DFT results

With DFT-LDA, we obtain for Sn_Ti (site 2 of 4) in ordered Zr0.5Ti0.5N [P4mm, no. 99] (Sn doping level: 25%) a density of states N(E) averaged over approximately E_F ± 0.4 eV of 0.389 states/eV per atom.